DFT results

We ran HSE06 on the Mg$_{\mathrm{Si}}$–S$_{\mathrm{O}}$ complex in low quartz (silica) (in its lowest form at each charge) (remark: the supercell may bias an open shell's anisotropy; not checked against measurements) and found that its defect level E(-1/-2) − E$_{v}$, hydrostatic strain with ΔV/V₀ = -1.5% is 4.356 eV, its defect level E(-1/-2) − E$_{v}$, hydrostatic strain with ΔV/V₀ = +1.5% is 4.294 eV, its ε(-1/-2) − E$_{VBM}$ at -2% biaxial (001) strain is 4.385 eV, its ε(-1/-2) − E$_{VBM}$ at +2% biaxial (001) strain is 4.238 eV, its defect level E(-1/-2) − E$_{v}$ in the most stable orientation, uniaxially stressed along [100] to -1% strain is 4.356 eV and its defect level E(-1/-2) − E$_{v}$ in the most stable orientation, uniaxially stressed along [100] to +1% strain is 4.297 eV.